DFT results

Calculations on TaW2MoS8 in Pmm2 (-3% uniaxial strain along [100]) with r2SCAN+rVV10 yield a maximum first-shell W–neighbour separation r_max of 2.427 angstrom and an average transverse strain of 0.550 %.
Calculations on W3MoS4Se4 in Pmm2 (+1% biaxial strain in the (010) plane) with PBE+D3(BJ) yield a maximum first-shell W–neighbour separation r_max of 2.528 angstrom and a strain perpendicular to the (010) plane of -0.350 %.
Calculations on TaWC in C2/m (-1.2% biaxial strain in the (001) plane) with GGA-PBE yield a maximum first-shell W–neighbour separation r_max of 2.146 angstrom and a strain perpendicular to the (001) plane of 0.760 %.
With GGA-PBE, we obtain for ordered W₀.₅Mo₀.₅ in Cmmm ((010)-plane biaxial strain: -1.5%) a maximum first-shell W–neighbour separation r_max of 2.758 angstrom and a strain perpendicular to the (010) plane of 1.371 %.
Calculations on ordered W₀.₇₅Mo₀.₂₅S₂ in Imm2 (ε_[100] = -1.5%, uniaxial) with PBE+D3(BJ) yield a maximum first-shell W–neighbour separation r_max of 2.411 angstrom and an average transverse strain of 0.251 %.
With GGA-PBEsol, we obtain for Mo₅WNb in Fmm2 (ε_[001] = -1.6%, uniaxial) a maximum first-shell W–neighbour separation r_max of 2.743 angstrom and an average transverse strain of 0.542 %.
Calculations on Mo₂W in C2/m ((001)-plane biaxial strain: -2%) with GGA-PBEsol yield a maximum first-shell W–neighbour separation r_max of 2.734 angstrom and a strain perpendicular to the (001) plane of 1.792 %.
Calculations on tungsten(VI) dichloride dioxide in Pmc2₁ (ε_[100] = -1%, uniaxial) with rev-vdW-DF2 yield a maximum first-shell W–neighbour separation r_max of 1.798 angstrom and an average transverse strain of 0.028 %.
Calculations on TaW2Mo2 in Fmm2 with GGA-PBE yield a maximum first-shell W–neighbour separation r_max of 3.248 angstrom.
With GGA-PBE, we obtain for raspite (PWO) in P2₁/c (ε_[100] = +1%, uniaxial) a maximum first-shell W–neighbour separation r_max of 2.271 angstrom and an average transverse strain of -0.280 %.
With GGA-PBEsol, we obtain for TiWHf₂O₈ in Pm ((001)-plane biaxial strain: -1.6%) a maximum first-shell W–neighbour separation r_max of 2.040 angstrom and a strain perpendicular to the (001) plane of 2.029 %.
Calculations on TiW2NbO8 in Pmmm (+1% uniaxial strain along [010]) with r²SCAN yield a maximum first-shell W–neighbour separation r_max of 2.053 angstrom and an average transverse strain of -0.227 %.
Calculations on WMoTe4 in Cm (+2% biaxial strain in the (100) plane) with rev-vdW-DF2 yield a maximum first-shell W–neighbour separation r_max of 2.756 angstrom and a strain perpendicular to the (100) plane of -1.526 %.
Calculations on WNbTa₄CN₅ in Pm (ε_[010] = +0.75%, uniaxial) with GGA-PBE yield a maximum first-shell W–neighbour separation r_max of 2.025 angstrom and an average transverse strain of -0.152 %.
With PBE+D3(BJ), we obtain for WMo2ReSe8 in Pmm2 (+2% biaxial strain in the (010) plane) a maximum first-shell W–neighbour separation r_max of 2.541 angstrom and a strain perpendicular to the (010) plane of -1.060 %.
With GGA-PBE, we obtain for W₂Ta₃C₅ in Immm ((001)-plane biaxial strain: -0.5%) a maximum first-shell W–neighbour separation r_max of 2.236 angstrom and a strain perpendicular to the (001) plane of 0.354 %.
Calculations on W2MoSi6 in C222 (+1% biaxial strain in the (001) plane) with GGA-PBEsol yield a maximum first-shell W–neighbour separation r_max of 2.691 angstrom and a strain perpendicular to the (001) plane of -0.628 %.
Calculations on WNbCN in Pmma ((001)-plane biaxial strain: -1.5%) with r²SCAN yield a maximum first-shell W–neighbour separation r_max of 2.204 angstrom and a strain perpendicular to the (001) plane of 0.879 %.
Calculations on ditungsten carbide in Pbcn (ε_[001] = +0.8%, uniaxial) with GGA-PBEsol yield a maximum first-shell W–neighbour separation r_max of 2.114 angstrom and an average transverse strain of -0.229 %.
With GGA-PBEsol, we obtain for Fe₃RuW₂ in Ama2 ((010)-plane biaxial strain: -0.5%) a maximum first-shell W–neighbour separation r_max of 2.928 angstrom and a strain perpendicular to the (010) plane of 0.370 %.
With GGA-PBEsol, we obtain for WS3 in Imma (-1% biaxial strain in the (010) plane) a maximum first-shell W–neighbour separation r_max of 2.347 angstrom and a strain perpendicular to the (010) plane of 0.582 %.
Calculations on ordered W₀.₂₅Mo₀.₇₅N in P2/m (ε_[010] = +1%, uniaxial) with GGA-PBE yield a maximum first-shell W–neighbour separation r_max of 2.175 angstrom and an average transverse strain of -0.240 %.
With r2SCAN+rVV10, we obtain for WMo3Se8 in Pmm2 a maximum first-shell W–neighbour separation r_max of 2.534 angstrom.
Calculations on bismuth tungstate in Aea2 (ε_[001] = -1.6%, uniaxial) with GGA-PBEsol yield a maximum first-shell W–neighbour separation r_max of 1.870 angstrom and an average transverse strain of 0.292 %.